Calculated properties

Within rev-vdW-DF2, the elementary step Mo((CH3)3CN)2Cl2* → Mo((CH3)3CN)2Cl* + Cl* on an H-precovered (11.4 nm⁻²) Mo(110) slab (slab cell with a surface area of 1.75 nm²) (remark: this method missed its lab check on clean surfaces' barriers; the barrier may be too high, as the path starts above the reactants' lowest state) is found to have an ETS − EIS, with the adsorbed reactant as initial state of 0.56 eV and an energy of the activated complex relative to the reactant in the gas phase of -3.67 eV.
An interstitial Ta atom in α-Al2O3 (charge +2, spin 1/2, about Ci symmetry, nucleus: O with 4 Al at 1.88 to 2.20 Å and 1 Ta at 2.11 Å, 2.11 Å from the atom with the most spin, mean of 2 alike) was studied in HSE06 (remark: this charge is never the stable one; the sign means little, as η is near 1), where its ¹⁷O quadrupolar coupling constant CQ equals -1.15 MHz and its electric field gradient asymmetry parameter equals 0.99.
an added helium atom in amorphous W2N (averaged over supercells, no ZPE correction) was studied in r2SCAN (remark: not checked against measurements; leaves out a cell with no converged saddle; for H in metallic glasses such barriers are mostly above the measured ones; a learned potential made the glass), where its permeation activation energy per atom relative to He gas equals 4.18 eV and its energy barrier to diffusion E_diff equals 3.17 eV.
Within optB88-vdW//rev-vdW-DF2, the reaction Rh(cod)(Cp)* → Rh(cyclo[CCHCHCHCH])(cod)* + H* on Rh(111) precovered with 7.6 O per nm² (1.57 nm² cell, cod: 1,5-cyclooctadiene) (remark: the same calculation in rev-vdW-DF2 missed its lab check on clean surfaces' barriers; the layer has a lower arrangement that the search missed; the layer rearranges into a higher form than its reference, and a lower one may exist; the search may have missed a lower arrangement of the layer; any barrier to entering the layer is left out) is found to have an energy of the activated complex relative to the reactant in the gas phase of -0.95 eV.